Calculated properties

tetragonal In$_{2}$TeSe$_{2}$ [#109] by DD-r2SCANH with spin-orbit coupling → excess of the smallest direct bandgap over the fundamental bandgap at the DD-r2SCANH level 0.00 eV
triclinic CuNi$_{3}$O$_{6}$ (01$\bar{1}$) surface [#2] by r2SCAN → γ$_{surf}$ 1.18 J/m^2
Cu7MgP8N16 [I-4], no spin by B3LYP → volume 10.0 A^3/atom
rhombohedral Ca$_{2}$YSbO$_{6}$ [#148] by an estimate of Ce³⁺'s light (r2SCAN+U ΔSCF and a learned potential's force constants) → estimated Stokes shift for trivalent cerium 0.58 eV, estimated FWHM of each of the two Ce³⁺ emission bands at 300 K 315 meV
orthorhombic Ca$_{2}$PN$_{3}$ [#64] by a calculation of effective masses (r2SCAN on HSE06's structure, without spin-orbit coupling) → m*$_{DOS}$,e 0.68 m0, valence-band DOS effective mass 2.49 m0, direction-averaged hole mass 0.88 m0, minimum CB to CB+1 separation ΔE$_{min}$ around the CBM 0.07 eV, m*$_{e}$ along the lightest axis 0.42 m0, effective electron mass m$_{n}$* in the direction of largest mass 1.11 m0
rhombohedral ZnPbBiSb [#160] by r2SCAN+rVV10 → volume 33.8 A^3/atom
Sc30Ti6N36Cl [P1], no spin by r2SCAN → formation energy per atom -2.01 eV atom⁻¹
tetragonal CdIn$_{2}$GeN$_{4}$ [#121] by derived from HSE06, and from the study of doping limits (r2SCAN, against HSE06's band edges) → width of the Fermi-level window between the doping limits 0.93 eV
LuYO2(O2) [Cm], neutral Y vacancy, Y-rich by r2SCAN → E$_{f}$ 13.65 eV
tetragonal GdMnGe [#129] by r2SCAN → largest site-resolved magnetic moment 7.31 Bohr magnetons, magnetization 1.49 T, abs((N_↑ − N_↓)/(N_↑ + N_↓)) at E$_{F}$ 6 %, energy change from FM to the most stable non-FM ordering -117 meV per magnetic atom
As2KPZn4 [R-3m, no. 166], (10-14) surface by band alignment in G0W0 (on r2SCAN's bands) → ionisation potential of the most stable crystal face from one-shot GW 4.15 eV, depth of the G0W0 conduction band minimum below the vacuum level at the most stable surface 3.56 eV
orthorhombic LuMn$_{6}$Al$_{6}$ [#44] by r2SCAN → mean energy for a set of vacant lattice sites 1.94 eV
TaNbC2 [R-3m], (10-14) surface by r2SCAN → work function Φ 3.62 eV
langasite-type Ba$_{3}$Ga$_{3}$NbSi$_{2}$O$_{14}$ by HSE06 → n-type Fermi surface complexity factor N$_{v}$*K* from HSE06 1.6, HSE06 conduction-band effective mass in the light-mass direction 0.55 m0, maximum eigenvalue of the electron effective mass tensor at the HSE06 level 5.40 m0, minimum vertical separation between the two lowest conduction bands near the CBM (HSE06) 0.11 eV, assured electron Fermi-surface complexity factor N$_{v}$*K* at the HSE06 level 1.6, assured m*$_{DOS}$,e (HSE06) 1.87 m0
A15 Nb3Al [Pm-3n] by r2SCAN → elongation of the crystal's equilibrium form 1, flatness of the equilibrium crystal habit 1, Wulff-shape surface energy Σγ_hkl A$_{hkl}$/ΣA_hkl 2.146 J/m^2, nanoparticle formation energy (size 5 nm) 0.062 eV atom⁻¹, Wulff shape sphericity Ψ 0.98
monoclinic Sr$_{11}$Mg$_{2}$Si$_{10}$ [#12] by r2SCAN → calculated band gap 0.00 eV